* Re<sub>3</sub>WSe<sub>2</sub>Te<sub>6</sub> (P3m1, trigonal): r2SCAN average DOS within approximately ±0.4 eV of the Fermi level 0.392 states/eV per atom, spin polarisation near the Fermi level 60.20 %, highest spin moment of any atom 0.903 μB
* Zr<sub>2</sub>CN (R-3m, rhombohedral), +1% biaxial strain in the (0001) plane: PBEsol volume per atom 12.5 Å³/atom
* La<sub>2</sub>Cl<sub>3</sub>Br<sub>3</sub> (Pm, monoclinic), +1.8% shear strain between [010] and [001]: PBEsol mean nearest-neighbour distance 2.956 angstrom, minimum first-shell coordination distance d<sub>min</sub> of Br 3.034 angstrom, maximum first-shell Br–neighbour separation r<sub>max</sub> 3.691 angstrom
* SnCuAg<sub>2</sub> (P2<sub>1</sub>/m, monoclinic), +4.5% biaxial strain in the (100) plane: PET-OMAD-S (machine-learned potential) E<sub>strained</sub> − E<sub>unstrained</sub> 17.16 meV/atom, ⟨σ<sub>∥</sub>⟩ (tension positive) 3.566 GPa
* MoWSr<sub>2</sub>O<sub>6</sub> (Fm-3m, cubic): PBEsol (remark: doubtful) ν<sub>VRH</sub> 0.322, isotropic aggregate V<sub>P</sub> 6.474 km/s, transverse elastic wave velocity in the polycrystal 3.320 km/s, Θ<sub>D</sub> (elastic) 478.1 K
* Ru<sub>5</sub>CoLu<sub>2</sub>B<sub>4</sub> (Cmmm, orthorhombic), +1% biaxial strain in the (010) plane: PET-OMAD-S (machine-learned potential) E<sub>strained</sub> − E<sub>unstrained</sub> 2.535 meV/atom, ⟨σ<sub>∥</sub>⟩ (tension positive) 3.237 GPa
* sodium thioarsenate (Na<sub>3</sub>AsS<sub>4</sub>) (P-43m, cubic): SevenNet-l3i5 (machine-learned potential) (remark: without LO-TO splitting) top zone-centre optical mode 385 cm⁻¹
* hafnium germanate (HfGeO<sub>4</sub>) (I4<sub>1</sub>/a, tetragonal): PBE0@PBE calculated band-gap energy 7.03 eV
* OsBC (P-6m2), on the lattice of CoBC: PBE average DOS within approximately ±0.2 eV of the Fermi level 0.728 states/eV per atom, mean carrier speed at the Fermi energy 4.471 10⁵ m/s
* SnZrSe<sub>3</sub>Te, two-dimensional (2D) nanosheet, +3% biaxial strain in its plane: LDA lowest Γ-point phonon frequency excluding acoustic modes (imaginary reported as negative) 46.91 cm⁻¹
* CuIn<sub>2</sub> (Fm-3m, cubic), -0.8% uniaxial strain along [001]: PBEsol volume per atom 20.4 Å³/atom
* MoMnB₈ (No. 10): PET-OMat-S (machine-learned potential) G<sub>H</sub> 217.6 GPa, E<sub>Hill</sub> 498.5 GPa